Calculated properties

When Bi substituting for Te (next to 1 Au and 2 Ga) in AuGa5Te8 (space group P-42m) (12.5% Bi) is calculated with HSE, the computed gap between the highest occupied and lowest unoccupied levels is 0.000 eV.
We ran PBEsol+DMFT on LaMn6Sn4Ge2 (space group P6/mmm) and found that its highest long-lived on-site d-electron moment in the paramagnetic (PM) phase is 2.314 Bohr magnetons and its largest instantaneous d-shell magnetic moment is 2.863 Bohr magnetons.